Task: estimate the HSE06 with spin-orbit coupling where it matters, averaged at 300 K, over all directions result for CdSiAs₂ (space group Pca2₁).
Answer: ⟨mh*⟩ (HSE06) 0.46 mₑ

Q: What does HSE06 with spin-orbit coupling where it matters, averaged at 300 K, over all directions give for kesterite SnBeCu₂Se₄?
A: The ⟨mh*⟩ (HSE06) is 0.72 mₑ.